cubic ScAuAl (F4̄3m, no. 216) by DFT-PBE => minimum optical phonon frequency ω_min at the Γ point (imaginary modes negative) 172.4 cm⁻¹
tetragonal La₂AgInSb₄ (P4̄m2, no. 115) by PET-MAD-S 1.6 (machine-learned potential) => minimum optical phonon frequency ω_min at the Γ point (imaginary modes negative) 21.74 cm⁻¹
tetragonal NiO (nickel(II) oxide) (P4₂/mmc, no. 131), -2% uniaxial strain along [100] by DFT-PBE => minimum optical phonon frequency ω_min at the Γ point (imaginary modes negative) 208.6 cm⁻¹
monoclinic Ga₅AlN₆ (Cm, no. 8) by SevenNet-l3i5 (machine-learned potential) => minimum optical phonon frequency ω_min at the Γ point (imaginary modes negative) 138.8 cm⁻¹
TiSe₂ (titanium diselenide), two-dimensional crystal by r²SCAN+D3(BJ) (remark: doubtful) => minimum optical phonon frequency ω_min at the Γ point (imaginary modes negative) 131.2 cm⁻¹
zincblende aluminum phosphide, +1.5% uniaxial strain along [001], other dimensions held by DFT (LDA) => minimum optical phonon frequency ω_min at the Γ point (imaginary modes negative) 430.9 cm⁻¹, mean high-frequency relative permittivity 8.350, zero-frequency electronic refractive index (directional average) 2.890, double refraction (n_e − n_o) 0.014 [observed: unstrained AlP (sphalerite, F-43m): electronic permittivity 7.5 (derived from refractive index measurements); unstrained AlP (zincblende, F-43m): refractive index 3 (298 K)]
orthorhombic ZnHgSTe (Pmm2, no. 25) by DFT-r2SCAN => minimum optical phonon frequency ω_min at the Γ point (imaginary modes negative) 31.41 cm⁻¹
ReWMo2O12 (Imm2) by PET-MAD-S 1.6 (machine-learned potential) => minimum optical phonon frequency ω_min at the Γ point (imaginary modes negative) -91.93 cm⁻¹
SnO, sheet, -0.5% biaxial strain in its plane by PET-OMAD-S (machine-learned potential) (remark: doubtful: it relaxed to a cell whose proportions differ from the given one's by over 8%) => minimum optical phonon frequency ω_min at the Γ point (imaginary modes negative) 94.49 cm⁻¹
cubic TiS2 (Fd-3m) by SevenNet-0 (machine-learned potential) => minimum optical phonon frequency ω_min at the Γ point (imaginary modes negative) 70.40 cm⁻¹
cubic YRh₃C (Pm3̄m, no. 221), +1.5% uniaxial strain along [111] by DFT (LDA) => minimum optical phonon frequency ω_min at the Γ point (imaginary modes negative) 95.11 cm⁻¹
tetragonal Na₂InAlCl₆ (P4/mmm, no. 123) by PET-MAD-S 1.6 (machine-learned potential) => minimum optical phonon frequency ω_min at the Γ point (imaginary modes negative) -129.6 cm⁻¹
hexagonal lithium phosphide, +3% biaxial strain in the (0001) plane, other dimensions held by DFT-r2SCAN => minimum optical phonon frequency ω_min at the Γ point (imaginary modes negative) 123.5 cm⁻¹
TiMo2 (I4/mmm) by DFT-PBEsol => minimum optical phonon frequency ω_min at the Γ point (imaginary modes negative) 225.9 cm⁻¹
ZrCoH2 (Cmmm) by PET-OMat-S (machine-learned potential) => minimum optical phonon frequency ω_min at the Γ point (imaginary modes negative) -469.9 cm⁻¹
WMoO4 (P-6m2) by PBE+D3(BJ) => minimum optical phonon frequency ω_min at the Γ point (imaginary modes negative) 24.34 cm⁻¹